DFT results

formula & case & method & remark & result \\
\hline
polar orthorhombic (Pca21) ZrO2 with V on 12.5% of the cation sites and N on 6.25% of the anion sites & stress-free, one quasi-random Zr28V4O60N4 cell & r²SCAN+rVV10 & the polar phase is strongly distorted; a more distorted form of the stress-free polar phase is lower & mean Born effective charge of V 4.77 e; mean Born effective charge of Zr 5.48 e; mean Born effective charge of O -2.71 e; mean Born effective charge of N -2.44 e \\
tetragonal (P42/nmc) HfO2 with V on 3.12% of the cation sites and N on 1.56% of the anion sites & stress-free, one quasi-random Hf31VO63N cell & r²SCAN+rVV10 & the tetragonal cell is distorted, and is tetragonal only on average & mean Born effective charge of V 4.69 e; mean Born effective charge of Hf 5.25 e; mean Born effective charge of O -2.62 e; mean Born effective charge of N -2.56 e \\
polar orthorhombic (Pca21) Hf0.5Zr0.5O2 with V on 12.5% of the cation sites and N on 6.25% of the anion sites & stress-free, one quasi-random Hf14Zr14V4O60N4 cell & r²SCAN+rVV10 & - & mean Born effective charge of V 4.67 e; mean Born effective charge of Hf 5.35 e; mean Born effective charge of Zr 5.43 e; mean Born effective charge of O -2.67 e; mean Born effective charge of N -2.36 e \\